First-principles data

| Compound | Symmetry | Case | Theory | Computed band gap E_g [eV] |
|---|---|---|---|---|
| K3InBr4 | I4/mmm | ε_biax = +3.6% in the (001) plane, all other strains zero | GW (G0W0 from PBEsol) | 4.2 |
| ScAlSi | I4/mmm | same cell size and shape as ScAlGe | hybrid DFT (HSE06) | 0.0 |
| GdSbO4 | P2/c | - | optB86b-vdW+U | 2.3 |
| BaHfN2O8 | C2/m | - | hybrid DFT (HSE06) | 5.1 |
| VMo2TaS8 | Pmm2 | +3% shear strain between [010] and [100] | HSE06+D3(BJ) | 0.0 |
| Ag2CdSiSeTe3 | Cm | ε_biax = -3.6% in the (100) plane, all other strains zero | HISS | 1.7 |
| AlGaSe5 | I-4 | - | rSCAN | 1.9 |
| AlRuPdIn | F-43m | - | MS2 | 0.0 |